At the BSE on r2SCAN level, titanite-type CaAlTaO5 shows an O K-edge XLD of 1.48 Mb and an energy of the first O K-edge peak below the conduction band minimum (BSE) of 1.7 eV. According to BSE on r2SCAN, Rb2BaO2 (space group P-3m1) has an O K-edge XLD of 0.69 Mb and an energy of the first O K-edge peak below the conduction band minimum (BSE) of 0.1 eV. At the BSE on r2SCAN level, InTa3O9 (space group P2_1/m) shows an O K-edge XLD of 2.37 Mb and an energy of the first O K-edge peak below the conduction band minimum (BSE) of 0.4 eV. According to BSE on r2SCAN, Sn2OF5 (space group C2/m) has an O K-edge XLD of 4.69 Mb and an energy of the first O K-edge peak below the conduction band minimum (BSE) of 0.6 eV. According to BSE on r2SCAN, scheelite-type barium tungstate (space group I4_1/a) has an O K-edge XLD of 0.59 Mb and an energy of the first O K-edge peak below the conduction band minimum (BSE) of 3.0 eV. At the BSE on r2SCAN level, Bi2Al4O9 (space group Pbam) shows an O K-edge XLD of 2.71 Mb and an energy of the first O K-edge peak below the conduction band minimum (BSE) of 1.2 eV. According to BSE on r2SCAN, Y4Ga2O9 (space group P2_1/c) has an O K-edge XLD of 2.64 Mb and an energy of the first O K-edge peak below the conduction band minimum (BSE) of 1.3 eV. According to BSE on r2SCAN, potassium fluorochromate (KCrO3F) (space group P1) has an O K-edge XLD of 6.35 Mb and an energy of the first O K-edge peak below the conduction band minimum (BSE) of 4.8 eV. According to BSE on r2SCAN, Ba3Si2B6O16 (space group P-1) has an O K-edge XLD of 2.76 Mb and an energy of the first O K-edge peak below the conduction band minimum (BSE) of 1.3 eV. At the BSE on r2SCAN level, Y3InO6 (space group R-3) shows an O K-edge XLD of 1.04 Mb and an energy of the first O K-edge peak below the conduction band minimum (BSE) of 0.0 eV. According to BSE on r2SCAN, Ta2W2O11 (space group R-3m) has an O K-edge XLD of 0.56 Mb and an energy of the first O K-edge peak below the conduction band minimum (BSE) of 0.4 eV. At the BSE on r2SCAN level, YBi2O4Br (space group P4/mmm) shows an O K-edge XLD of 1.07 Mb and an energy of the first O K-edge peak below the conduction band minimum (BSE) of -1.4 eV. At the BSE on r2SCAN level, Bi3W2SbO12 (space group P1) shows an O K-edge XLD of 3.50 Mb and an energy of the first O K-edge peak below the conduction band minimum (BSE) of 0.5 eV. At the BSE on r2SCAN level, tetragonal scheelite BVO shows an O K-edge XLD of 0.69 Mb and an energy of the first O K-edge peak below the conduction band minimum (BSE) of 1.3 eV. At the BSE on r2SCAN level, BaY2ZnO5 (space group Pnma) shows an O K-edge XLD of 0.85 Mb and an energy of the first O K-edge peak below the conduction band minimum (BSE) of 0.7 eV. According to BSE on r2SCAN, walstromite (BaCa2Si3O9) has an O K-edge XLD of 2.32 Mb and an energy of the first O K-edge peak below the conduction band minimum (BSE) of 0.3 eV.